DFT results

rev-vdW-DF2 run on 5-atom Co cluster adsorbed on Si(111) whose top Si atoms each carry one CH3, most stable cluster geometry obtained, surface reaction not included (remark: the same calculation in r2SCAN+rVV10 missed its lab check; an atom lies within the surface; may include a change of the surface itself; includes the cost of raising sunken adatoms to the surface; rests on an intact structure that is metastable against reacting with the surface) finished: binding energy per atom relative to isolated adatoms (positive = bound) = -0.46 eV, energy required to detach a single atom from the cluster onto the bare surface as an isolated adatom = -2.13 eV
LAK on r²SCAN geometries run on reduced-density amorphous InGaZnO4 (ρ = 5.53 g cm⁻³), In atom (bonded to 6 O; 3.89 Å from the defect) at an O vacancy (charge +2; the missing O was bonded to 2 In and 1 Zn; nearest metals In at 2.2 Å, In at 2.4 Å, Zn at 2.6 Å, Zn at 3.7 Å and Zn at 3.7 Å) (remark: such values missed their lab check, which had only other elements; a learned potential made the glass) finished: indium-115 quadrupolar coupling C_Q = -98 MHz
binary-encounter-Bethe (BEB) theory on Hartree-Fock orbitals with an ωB97M-V threshold run on gaseous MoCp2Cl2, name: dichlorobis(cyclopentadienyl)molybdenum (remark: not checked against measurements; Hartree-Fock's electronic state may differ from DFT's) finished: ⟨σ_ion v⟩ for Maxwellian electrons at kT_e = 2 eV = 1.6e-15 m³/s, ⟨σ_ion v⟩ for Maxwellian electrons at kT_e = 3 eV = 9.9e-15 m³/s, ⟨σ_ion v⟩ for Maxwellian electrons at kT_e = 5 eV = 5.3e-14 m³/s, ⟨σ_ion v⟩ for Maxwellian electrons at kT_e = 10 eV = 2.5e-13 m³/s
DFT (PBEsol) run on epsilon-cobalt monosilicide, Re_Co (remark: not checked against measurements) finished: V_rel = 8.3 Å³, site-projected magnetic moment at the solute, μ_solute = 0.0 μ_B, change in total magnetic moment due to the defect = 0.0 μ_B, slope of the defect formation energy versus biaxial strain in the (001) plane (tensile positive) = -152 meV/%, slope of defect formation energy vs. axial tensile strain, uniaxial stress in the [100] direction = -55 meV/%
rev-vdW-DF2//r²SCAN+rVV10 run on bare Cu(111) following iodine adsorption, 1.5 × 10¹⁴ cm⁻² I added, reaction I(g) → I(surface), 0.66 nm² supercell (remark: r2SCAN+rVV10 missed its lab check) finished: mean energy change of the reaction on going from zero to this coverage = -2.82 eV
r²SCAN+rVV10 run on short-circuited thin-film capacitor of (001)-oriented P4mm PbZr0.5Ti0.5O3 contacted by the IrO2 planes of two SrIrO3(001) electrodes, 17 cation planes thick, ending in PbO, ordered alloy, cubic perovskite SrIrO3 strained to fit the film, abrupt single-domain model (remark: not checked against measurements) finished: minimum principal strain of the electrode matched to the film (tensile positive) = 0.7 %, major principal strain imposed on the electrode to fit the film (positive in tension) = 0.7 %
harmonic transition-state theory on r²SCAN+rVV10//rev-vdW-DF2 run on surface decomposition of SiH2I2* to SiH2I* + I* on the Si termination of TiSi2(111) in the C54 phase (remark: the same calculation in rev-vdW-DF2 missed its lab check on barriers; it probably has a faster way to split) finished: log10 of the site-normalized backward rate constant in s⁻¹ at unit coverages, 300 °C = 0.9, common logarithm of the reaction probability per molecule striking the surface from the gas at 300 °C = -3.6
rev-vdW-DF2 run on the reaction MoCl3* → MoCl2* + Cl* on Si-terminated Mo3Si(110) (remark: this method puts whole depositions too far uphill) finished: Δ_rE for separately adsorbed species = 0.00 eV